DFT results

r²SCAN predicts that Gd3Sb5O12 in I-43m, No. 217 has a ρ of 6.55 g/cc, a decomposition energy (negative if stable) of -43 meV per atom and a cohesive energy per atom of 5.31 eV/atom.
r²SCAN predicts that BiCuOSe in P4/nmm, No. 129 has a ρ of 8.81 g/cc, a decomposition energy (negative if stable) of -8 meV per atom and a cohesive energy per atom of 3.61 eV/atom. In the lab, it shows a density of 8.9 g/cm³ (298 K, theoretical density from unit cell).